Computed values

Q: What does r²SCAN give for CsNa2TlCl4 (space group P2/m)?
A: The volume is 29.1 Å³ per atom.

Q: What does r²SCAN give for Al5PAsSb3 (space group Imm2)?
A: The ΔEf is -0.39 eV per atom.

Q: What does MACE-MPA-0+D3(BJ) (machine-learned potential) give for SiGeS4 (space group I4_1/a)?
A: The bulk modulus B0 is 23 GPa.

Q: What does GGA-PBEsol give for SrLa2HfO6 (space group R3)?
A: The bulk modulus B0 is 111 GPa.